First-principles data

| compound | symmetry | case | theory | result |
|---|---|---|---|---|
| CuGaSe2 (copper gallium selenide) | I-42d, no. 122 | lattice fixed to that of CuGaS2 | DFT-PBEsol | mean NN distance 2.268 Å; average distance from the Se site to its 4 nearest neighbors 2.282 Å |
| Hf2ZrSnS8 (hafnium zirconium tin sulfide) | P2/m, no. 10 | under biaxial strain of +3.6% in the (001) plane, other dimensions fixed | PBE+D3(BJ) | mean NN distance 2.579 Å; min. Hf–1NN distance 2.575 Å; largest Hf–ligand distance in the first coordination shell 2.584 Å |
| PtPdSnSi (platinum palladium tin silicide) | Pmc21, no. 26 | lattice fixed to that of PtPdGeSi | DFT-PBEsol | mean NN distance 2.426 Å; average distance from the Sn site to its 8 nearest neighbors 2.667 Å |
| TaGaP (tantalum gallium phosphide) | P-62m, no. 189 | +1.5% strain along [0001], no Poisson relaxation | DFT-PBEsol | mean NN distance 2.590 Å; min. P–1NN distance 2.527 Å; largest P–ligand distance in the first coordination shell 2.726 Å |
| HfSnSe4 | - | sheet | DFT-PBEsol | mean NN distance 2.674 Å; thickness d from the bottommost to the topmost atom 3.170 Å; a 3.728 Å; unit cell dimension b 6.613 Å; average distance from the Sn site to its 6 nearest neighbors 2.716 Å |
| MnCuTe2 (manganese copper telluride) | P-3m1, no. 164 | sheared by +4.5% between the [11-20] and [0001] axes | DFT-PBE | mean NN distance 2.758 Å; min. Cu–1NN distance 2.746 Å; largest Cu–ligand distance in the first coordination shell 2.964 Å |
| GeSi2 | P3m1, no. 156 | under biaxial strain of -2.4% in the (11-20) plane, other dimensions fixed | DFT-PBEsol | mean NN distance 2.328 Å; min. Si–1NN distance 2.306 Å; largest Si–ligand distance in the first coordination shell 2.359 Å |
| VPtSe2Te2 | P2/m, no. 10 | lattice fixed to that of TaPtSe2Te2 | PBE+D3(BJ) | mean NN distance 2.599 Å; average distance from the V site to its 6 nearest neighbors 2.608 Å |
| HfSnO4 (hafnium tin oxide) | Cmmm, no. 65 | +2.4% strain along [001], no Poisson relaxation | DFT-PBEsol | mean NN distance 2.085 Å; min. Sn–1NN distance 2.084 Å; largest Sn–ligand distance in the first coordination shell 2.106 Å |
| Au-Ag-Cu-In compound AuAg2CuIn12 | Pmm2, no. 25 | under biaxial strain of +1.6% in the (100) plane, other dimensions fixed | DFT-r2SCAN | mean NN distance 2.810 Å; min. Au–1NN distance 2.807 Å; largest Au–ligand distance in the first coordination shell 3.007 Å |
| Ba2ZrGeO6 | I4/mmm | on the lattice of Ba2ZrPbO6 | DFT-PBEsol | mean NN distance 2.238 Å; average distance from the Ge site to its 6 nearest neighbors 2.039 Å |
| Fe3Ag3Ga2 | Pmmm | +2.25% shear strain between [010] and [001] | DFT-PBE | mean NN distance 2.654 Å; min. Ga–1NN distance 2.588 Å; largest Ga–ligand distance in the first coordination shell 2.951 Å |
| Al2O3 (aluminum oxide) | R3m, no. 160 | under biaxial strain of +1.5% in the (0001) plane, other dimensions fixed | DFT-r2SCAN | mean NN distance 1.880 Å; min. Al–1NN distance 1.760 Å; largest Al–ligand distance in the first coordination shell 2.007 Å |
| B2AlP2As | P3m1, no. 156 | +2.4% strain along [0001], no Poisson relaxation | DFT-PBE | mean NN distance 2.069 Å; min. P–1NN distance 1.989 Å; largest P–ligand distance in the first coordination shell 2.111 Å |
| AsTe | Fm-3m, no. 225 | +2.4% strain along [111], no Poisson relaxation | DFT-PBE | mean NN distance 2.985 Å; min. As–1NN distance 2.985 Å; largest As–ligand distance in the first coordination shell 2.985 Å |
| GaSbSeTe2 | - | sheet | DFT-PBEsol | mean NN distance 2.806 Å; thickness d from the bottommost to the topmost atom 6.888 Å; a 3.946 Å; unit cell dimension b 7.029 Å; average distance from the Ga site to its 6 nearest neighbors 2.807 Å |
| ordered PdGe0.5Si0.5 | P21/m, no. 11 | sheared by +3% between the [001] and [100] axes | DFT-r2SCAN | mean NN distance 2.469 Å; min. Pd–1NN distance 2.457 Å; largest Pd–ligand distance in the first coordination shell 3.107 Å |
| Ta2O5 | Cmmm | +3% biaxial strain in the (001) plane, other dimensions held | DFT-PBE | mean NN distance 1.983 Å; min. O–1NN distance 1.946 Å; largest O–ligand distance in the first coordination shell 2.302 Å |
| ordered In0.4Ga0.6N | C2, no. 5 | -3% strain along [010], no Poisson relaxation | DFT-PBEsol | mean NN distance 1.971 Å; min. Ga–1NN distance 1.929 Å; largest Ga–ligand distance in the first coordination shell 1.949 Å |
| TiC (titanium carbide) | Fm-3m, no. 225 | lattice fixed to that of VC | DFT-PBE | mean NN distance 2.077 Å; average distance from the Ti site to its 6 nearest neighbors 2.077 Å |
| Sr2ScTaO6 (strontium scandium tantalum oxide) | P4/mmm, no. 123 | sheared by +1.8% between the [110] and [001] axes | DFT-PBE | mean NN distance 2.143 Å; min. Sr–1NN distance 2.715 Å; largest Sr–ligand distance in the first coordination shell 3.101 Å |
| β-MgCl2 | P-3m1 | +1.5% biaxial strain in the (0001) plane, other dimensions held | r²SCAN+D3(BJ) | mean NN distance 2.514 Å; min. Cl–1NN distance 2.514 Å; largest Cl–ligand distance in the first coordination shell 2.514 Å |
| ordered Hf0.4Ti0.6N | C2/m, no. 12 | under biaxial strain of +2% in the (001) plane, other dimensions fixed | DFT-r2SCAN | mean NN distance 2.162 Å; min. N–1NN distance 2.138 Å; largest N–ligand distance in the first coordination shell 2.259 Å |
| GaAl5N4As2 | P3m1 | +3% biaxial strain in the (0001) plane, other dimensions held | DFT-PBE | mean NN distance 2.031 Å; min. As–1NN distance 2.354 Å; largest As–ligand distance in the first coordination shell 2.535 Å |